First-principles data

With rev-vdW-DF2, we obtain for Mo(CH3C(CH2)(CH3)N) adsorbed on Si-terminated Mo5Si3(110) an adsorbate C–N bond length of 1.52 angstrom.

With rev-vdW-DF2, we obtain for SiF3N(CH3)2(ads) on TaSi2(10-12) with Si termination an adsorbate C–N bond length of 1.48 angstrom, an adsorbate N–Si bond length of 1.73 angstrom and a largest Si-F bond length inside the adsorbate of 1.59 angstrom.

With rev-vdW-DF2, we obtain for adsorbed SiBr3N(CH3)2 on the Si termination of C49-TiSi2(021) (indexed with a < c < b) an adsorbate C–N bond length of 1.47 angstrom, an adsorbate N–Si bond length of 1.73 angstrom and a largest Si-Br bond length inside the adsorbate of 2.23 angstrom.

With rev-vdW-DF2, we obtain for CH3C(CH)N adsorbed on Si-terminated Mo3Si(110) an adsorbate C–N bond length of 1.39 angstrom.

With rev-vdW-DF2, we obtain for CoH(tmeda)Cl adsorbed on Al/Co-terminated CoAl(110) (tmeda: tetramethylethylenediamine) (remark: the program warned about an electronic state; some starts fell apart, so it may be short-lived) an adsorbate C–N bond length of 1.48 angstrom, a d_C–C of the adsorbed species of 1.51 angstrom, an adsorbate Co–Cl bond length of 2.59 angstrom and an adsorbate Co–H bond length of 1.70 angstrom.

With rev-vdW-DF2, we obtain for Al3Sc(111) slab with Al/Sc termination carrying adsorbed Al(N(CH3)2)(CH3)2 an adsorbate C–N bond length of 1.48 angstrom.

With rev-vdW-DF2, we obtain for Al(N(CH3)2)2(EtCp) adsorbed on Al/Ni-terminated NiAl(110) an adsorbate C–N bond length of 1.48 angstrom.